First-principles data

With r2SCAN+rVV10, we obtain for PbWO4(101) covered by Ir(111) (remark: this method failed a lab check: a work of adhesion's change between two substrates) an ideal work of separation (W_sep) of 0.74 J/m², an adhesion energy Wad (capped at twice the metal's surface energy) of 0.74 J/m² and a wetting angle of 138 degrees. With r2SCAN+rVV10, we obtain for a film of hexagonal SrIn2P2(0001) on cubic BAs(111)B a separation work of 1.93 J/m², a d_min (film–substrate) of 1.92 Å and an interface dipole of -0.68 eV. With r2SCAN+rVV10, we obtain for I4/mmm TiAl3(101) on Pbcn W2C(010) a separation work of 4.82 J/m², a d_min (film–substrate) of 1.95 Å and a contact potential difference (CPD) of -0.31 eV. Calculations on Fddd TiSi2(111) on R-3 CaPdF6(01-12) with r2SCAN+rVV10 (remark: this method failed a lab check: work of separation) yield a separation work of 3.17 J/m².